a-SiO2 slab with 4.1 surface OH per nm², Mo(CO)6 adsorbed on a full inhibitor layer of butylphosphonic acid (bound by BuPO3H2 + OH* → PC4H10O3* + H2O; 3.4 per nm²), less one molecule per cell,, supercell area of 1.45 nm² by rev-vdW-DF2//r²SCAN+rVV10 (remark: not checked against measurements; one patch of a glass that a learned potential made; the slab has a lower form) -> molecular adsorption energy (negative if bound) -0.77 eV